First-principles data

[r²SCAN+rVV10] bare AlN(10-10), In atom (bonded to 3 C, and to 2 N and Al of the surface) of intact adsorbed InMe3, coverage 1.08 per nm² (remark: partly dissociated, with a bond stretched by over 18%; at best metastable, as a reacted form is lower): minimum In–C bond length = 2.15 Å, longest In–C bond length = 2.56 Å, interatomic distance of the In-N bond (adsorbate to substrate) = 2.33 Å, interatomic distance of the In-Al bond (adsorbate to substrate) = 2.65 Å, z coordinate relative to the highest non-hydrogen atom of the slab without adsorbate = 1.6 Å
[r²SCAN+rVV10] bare TiN(100), In atom (bonded to 3 C, and to N of the surface) of intact adsorbed InMe3, coverage 0.86 per nm²: minimum In–C bond length = 2.19 Å, longest In–C bond length = 2.22 Å, interatomic distance of the In-N bond (adsorbate to substrate) = 2.33 Å, z coordinate relative to the highest non-hydrogen atom of the slab without adsorbate = 2.4 Å
[r²SCAN+rVV10] a-Al2O3 (7.2 OH/nm²), In atom (bonded to 3 C, and to O of the surface) of intact adsorbed InMe3, coverage 0.90 per nm² (remark: one small patch, and a learned potential made the glass; the surface is metastable, as it has a lower form; at best metastable, as a reacted form is lower; a bond of the surface opens): minimum In–C bond length = 2.18 Å, longest In–C bond length = 2.20 Å, interatomic distance of the In-O bond (adsorbate to substrate) = 2.29 Å, z coordinate relative to the highest non-hydrogen atom of the slab without adsorbate = 1.0 Å
[r²SCAN+rVV10] Si(100)-(2×1), with one NH2 and one H on each dimer, and every NH2 on the same side of the row, In atom (bonded to 3 C, and to N of the surface) of intact adsorbed InMe3, coverage 0.85 per nm²: minimum In–C bond length = 2.18 Å, longest In–C bond length = 2.20 Å, interatomic distance of the In-N bond (adsorbate to substrate) = 2.39 Å, z coordinate relative to the highest non-hydrogen atom of the slab without adsorbate = 2.0 Å
[r²SCAN+rVV10] Mo(110) (clean surface), In atom (bonded to 3 C, and to 3 Mo of the surface) of intact adsorbed InMe3, coverage 0.89 per nm² (remark: partly dissociated, with a bond stretched by over 18%; at best metastable, as a reacted form is lower): minimum In–C bond length = 2.19 Å, longest In–C bond length = 2.58 Å, closest In–Mo contact distance to the surface = 2.92 Å, longest adsorbate–surface In–Mo bond = 3.19 Å, z coordinate relative to the highest non-hydrogen atom of the slab without adsorbate = 2.4 Å
[r²SCAN+rVV10] bare β-Si3N4 (0001) surface, In atom (bonded to 2 C, and to N of the surface) of intact adsorbed InMe3, coverage 0.67 per nm² (remark: the surface is metastable, as it has a lower form; partly dissociated, with a bond stretched by over 18%; at best metastable, as a reacted form is lower): minimum In–C bond length = 2.13 Å, longest In–C bond length = 2.16 Å, interatomic distance of the In-N bond (adsorbate to substrate) = 2.22 Å, z coordinate relative to the highest non-hydrogen atom of the slab without adsorbate = 1.9 Å